[HSE12s] (110) Cr3V5 surface (P4/mmm, #123), 4.1 Å film (remark: doubtful: it includes the strain energy of another functional's geometry): surface energy = 3.14 J/m²
[r²SCAN] In4Ni2MgCa (Amm2, #38): formation energy = -0.31 eV per atom